When NiIr$_{2}$ (No. 12) is calculated with r2SCAN, the Ni 3d contribution to N(E$_{F}$) in states per eV per Ni atom is 1.38 and the Ir 5d contribution to N(E$_{F}$) in states per eV per Ir atom is 1.07.
We ran r2SCAN+rVV10 on InSn$_{2}$Bi (No. 123) and found that its In 5s contribution to N(E$_{F}$) in states per eV per In atom is 0.12, its In 5p contribution to N(E$_{F}$) in states per eV per In atom is 0.17, its Sn 5s contribution to N(E$_{F}$) in states per eV per Sn atom is 0.050, its Sn 5p contribution to N(E$_{F}$) in states per eV per Sn atom is 0.34, its Bi 6s contribution to N(E$_{F}$) in states per eV per Bi atom is 0.022 and its Bi 6p contribution to N(E$_{F}$) in states per eV per Bi atom is 0.43.
We ran r2SCAN+rVV10 on La$_{4}$GeAs$_{2}$Te (No. 10) and found that its La 5d contribution to N(E$_{F}$) in states per eV per La atom is 0.14, its La 4f contribution to N(E$_{F}$) in states per eV per La atom is 0.027, its Ge 4s contribution to N(E$_{F}$) in states per eV per Ge atom is 0.001, its Ge 4p contribution to N(E$_{F}$) in states per eV per Ge atom is 0.34, its As 4s contribution to N(E$_{F}$) in states per eV per As atom is 0.001 and its As 4p contribution to N(E$_{F}$) in states per eV per As atom is 0.073.
We ran r2SCAN on Y$_{2}$Rh$_{5}$Zn$_{5}$ (No. 47) and found that its Y 4d contribution to N(E$_{F}$) in states per eV per Y atom is 0.54, its Rh 4d contribution to N(E$_{F}$) in states per eV per Rh atom is 0.69 and its Zn 3d contribution to N(E$_{F}$) in states per eV per Zn atom is 0.019.
When rhombohedral Ca₂AgN (R3m, #160) is calculated with r2SCAN, the Ca 3d contribution to N(E$_{F}$) in states per eV per Ca atom is 0.049, the Ag 4d contribution to N(E$_{F}$) in states per eV per Ag atom is 0.010 and the N 2p contribution to N(E$_{F}$) in states per eV per N atom is 0.019.
When La$_{3}$CrIn$_{3}$Ge$_{2}$ (No. 189) is calculated with r2SCAN, the Ge 4p contribution to N(E$_{F}$) in states per eV per Ge atom is 0.099.
When MgPd$_{3}$Al$_{9}$ (No. 12) is calculated with r2SCAN, the Pd 4d contribution to N(E$_{F}$) in states per eV per Pd atom is 0.13 and the Al 3p contribution to N(E$_{F}$) in states per eV per Al atom is 0.19.
When YPtAl$_{2}$ (No. 62) is calculated with r2SCAN, the Y 4d contribution to N(E$_{F}$) in states per eV per Y atom is 0.46, the Pt 5d contribution to N(E$_{F}$) in states per eV per Pt atom is 0.12 and the Al 3p contribution to N(E$_{F}$) in states per eV per Al atom is 0.18.